{"compound": "TiMo3Ru4", "space_group": "Cmmm, orthorhombic", "method": "PET-OMat-S (machine-learned potential)", "volume [Å³/atom]": 15}
{"compound": "YBiAl2O6", "space_group": "I-42m, tetragonal", "method": "LDA", "computed band gap [eV]": 2.6}
{"compound": "ordered HgSe0.5S0.5", "space_group": "P-4m2, tetragonal", "system": "(100) plane strained biaxially by -3.6%, remaining dimensions unchanged", "method": "LDA", "mean distance to the nearest neighbour [Å]": 2.496, "shortest distance from Hg to its first shell of neighbours [Å]": 2.472, "longest distance from Hg to its first shell of neighbours [Å]": 2.573}
{"compound": "ZrWO5", "space_group": "I4mm", "system": "at 6 GPa", "method": "PBE", "volume [Å³/atom]": 19}
{"compound": "CoNiAl4", "space_group": "R-3m, rhombohedral", "method": "PET-OMat-S (machine-learned potential)", "elastic constant C44 [GPa]": 42.37, "Poisson's ratio (Hill average)": 0.331, "longitudinal speed of sound in a polycrystal [km/s]": 6.367, "transverse speed of sound in a polycrystal [km/s]": 3.204, "elastic Debye temperature [K]": 432.2}
{"compound": "BaCaTi2O6", "space_group": "Fm-3m, cubic", "method": "PBE", "bulk modulus [GPa]": 168}
{"compound": "TiO2", "space_group": "Pnma, orthorhombic", "system": "-3% isotropic strain within the (001) plane", "method": "PBEsol", "longest distance from Ti to its first shell of neighbours [Å]": 2.013}
{"compound": "Na2LiTlF6", "space_group": "Fm-3m, cubic", "method": "PBEsol", "volume [Å³/atom]": 14}
{"compound": "InBNSb", "space_group": "P3m1, trigonal", "system": "+1.2% isotropic strain within the (0001) plane", "method": "r2SCAN", "volume [Å³/atom]": 18}
{"compound": "Ru2CuAl5", "space_group": "Pmm2, orthorhombic", "method": "PBEsol", "density [g/cm³]": 6.065, "mean distance to the nearest neighbour [Å]": 2.570, "lattice constant a [Å]": 3.106, "lattice constant b [Å]": 4.109, "lattice constant c [Å]": 8.594, "mean distance from the Ru site to its 13 nearest neighbours [Å]": 2.762}
{"compound": "SrPbTi2O6", "space_group": "P4/mmm, tetragonal", "method": "PBE", "volume [Å³/atom]": 12}
{"compound": "HfFe2C", "space_group": "Fm-3m, cubic", "method": "MACE-MPA-0 (machine-learned potential)", "lowest optical phonon at the zone centre (negative if imaginary) [cm⁻¹]": -362.8}
{"compound": "Li2AuSn", "space_group": "F-43m, cubic", "method": "r2SCAN", "remark": "without LO-TO splitting", "highest zone-center phonon frequency [cm-1]": 340}
{"compound": "SO6I2", "space_group": "C2/c", "system": "+0.75% shear strain between [010] and [100]", "method": "PBE+D3(BJ)", "mean distance to the nearest neighbour [Å]": 1.720, "shortest distance from I to its first shell of neighbours [Å]": 1.996, "longest distance from I to its first shell of neighbours [Å]": 2.017}
{"compound": "BiSb3S6", "system": "isolated sheet", "method": "HSE06@PBE", "ionization energy [eV]": 6.1}
{"compound": "Ti2NbTa2C5", "space_group": "R3m, rhombohedral", "system": "under 3 GPa", "method": "r2SCAN", "volume [Å³/atom]": 11}